Mg3CdZn2Te3S3 (Pm) / DFT (r2SCAN) (remark: doubtful: it includes the strain energy of another functional's geometry) / energy of mixing from Mg3CdZn2S6 and Mg3CdZn2Te6 in the R3m structure 46.45 meV/atom
Mg6Cd2Zn4Te9S3 (Pm) / MACE-MPA-0 (machine-learned potential) / energy of mixing from Mg3CdZn2S6 and Mg3CdZn2Te6 in the R3m structure 57.04 meV/atom